formula, symmetry, system, method, remark, result
0.25 ML O(fcc)/Ir(111)-(2×2), -, "C atom (in C10H9Ru; bonded to 2 C and Ru, and to Ir of the surface) of the adsorbed product of the step RuCp2 → C10H9Ru* + H* (RuCp2 dissociates at a C-H bond of a ring), at a coverage of 0.98/nm²", r2SCAN+rVV10, the product may have lower forms, smallest bond length d(C–C) 1.44 Å; longest C-C bond distance 1.45 Å; carbon–ruthenium bond length 2.27 Å; length of the C-Ir bond to the substrate 2.02 Å; height above the topmost non-hydrogen atom of the adsorbate-free surface 0.9 Å
gas-phase dissociation SiHMe → SiMe + H, -, -, B2GP-PLYP-D3(BJ)//ωB97X-D3(BJ), not checked against measurements, BDE at 0 K 3.12 eV
"dried amorphous SiO2, with strained, exposed Si and 1.4 free OH per nm²", -, "N atom (bonded to 2 C, and to Si of the surface) of intact adsorbed pyridine, coverage 0.69 per nm²", PBEsol ΔSCF on r2SCAN+rVV10 geometries, "not checked against measurements; one small patch, and a learned potential made the glass; the surface is metastable, as it has a lower form", core-level N 1s binding-energy shift (relative to N bonded to 2 C in gaseous pyridine) 2.37 eV
gas-phase reaction AlMe2(nBu) → AlHMe2 + C4H8, -, C4H8: 1-butene, transition-state theory on ωB97M(2)//PBE0-D3(BJ), not checked against measurements, "log10 of the first-order rate coefficient at the high-pressure limit, in s⁻¹, at 200 °C -0.8; log10 of the first-order rate coefficient at the high-pressure limit, in s⁻¹, at 300 °C 1.6; log10 of the first-order rate coefficient at the high-pressure limit, in s⁻¹, at 400 °C 3.4"
free pair of neutral chromium and osmium atoms, -, "lowest electronic state found, relative to the separated-atom limit", scalar-relativistic MP2, "not checked against measurements; lacks spin-orbit coupling, which matters here", interatomic potential energy U(r) at r = 1 Å 124.5 eV; interatomic potential energy U(r) at r = 1.1 Å 70.38 eV; interatomic potential energy U(r) at r = 1.8 Å -2.526 eV; interatomic potential energy U(r) at r = 2 Å -0.616 eV
4H-SiC, P63mc, "interstitial Zn, 4H phase, 1 × 10^20 cm^-3 of defects with charge +2, ignoring scattering by free carriers, mean over crystal directions", PBEsol (partly with r2SCAN force constants) + T-matrix and Boltzmann transport, the same calculation in r2SCAN missed its lab check on dopants that give free carriers; the defect's scattering is probably a little low, κ_lat(200 K) 267 W/m·K; κ_lat(400 K) 120 W/m·K; κ_lat(600 K) 83.0 W/m·K
free pair of neutral palladium and barium atoms, -, putative electronic ground state, scalar-relativistic r2SCAN, -, energy of the next electron configuration found above the lowest at 1.5 Å separation 0.78 eV; energy of the next electron configuration found above the lowest at 1.6 Å separation 0.82 eV; energy of the next electron configuration found above the lowest at 1.8 Å separation 0.91 eV; energy of the next electron configuration found above the lowest at 2 Å separation 0.97 eV
the reaction Mo(N(CH3)2)2* → Mo(CH3NCH2)(N(CH3)2)* + H* on Mo(321), -, -, harmonic transition-state theory on optB88-vdW//rev-vdW-DF2, the same calculation in rev-vdW-DF2 missed its lab check on barriers, "log10(k_1/s⁻¹), forward step, T = 200 °C 7.5; log10(k_1/s⁻¹), forward step, T = 300 °C 8.4; log10(k_1/s⁻¹), forward step, T = 400 °C 9.0; 300 °C reverse rate constant per site at unit coverages, log10(k/s⁻¹) 0.3"
an adlayer of C2H5 on Al-terminated θ-CuAl2(001), -, 1.46 nm² cell, RPBE//rev-vdW-DF2, not checked against measurements, "mean formation energy per adsorbate at 0.7 per nm², against CH4(g) and H2(g) 1.36 eV; mean formation energy per adsorbate at 1.4 per nm², against CH4(g) and H2(g) 1.34 eV; mean formation energy per adsorbate at 2.7 per nm², against CH4(g) and H2(g) 1.37 eV"
"Ru(0001), with a quarter layer of O in hcp hollows (2×2)", -, "Ru atom (bonded to 10 C) of intact adsorbed (2,4-dimethylpentadienyl)(ethylcyclopentadienyl)ruthenium, coverage 0.99 per nm²", r2SCAN ΔSCF on r2SCAN+rVV10 geometries, "its lab check passed, but had no case like this; less sure for a transition metal in a compound", "Ru 3d5/2 binding energy (referenced to the Fermi level, calibrated to one measured line) 280.63 eV; Ru 3d5/2 CLS relative to the substrate component 0.64 eV; Ru 3d5/2 core-level shift excluding final-state screening, relative to the same line of the substrate -0.40 eV; final-state relaxation term in BE(Ru 3d5/2) − BE(substrate Ru 3d5/2) 1.04 eV"
AlRu, Pm-3m, "(4 3 -1) facet, stepped surface with (110) terraces, unreconstructed", RPBE on rescaled PBEsol geometries, not checked against measurements, work function φ 4.51 eV
the reaction CO2* → CO* + O* on Si-terminated tetragonal WSi2(112), -, -, rev-vdW-DF2, not checked against measurements; the surface itself rearranges, reaction energy at infinite separation of the adsorbed species -0.04 eV